First-principles data

Calculations on triclinic Sn3PbGe4Si4 [P1, no. 1] with PBEsol yield a volume of 25.6 Å³ per atom.